DFT results

crystal, symmetry, functional, result
TlH2F3, C2/c, r2SCAN, formation enthalpy -1.79 eV atom⁻¹
Ba2Cr3As2O2, I4/mmm, r2SCAN, d ln μ/d ln V of the magnetic moment μ 0.36; K 70.5 GPa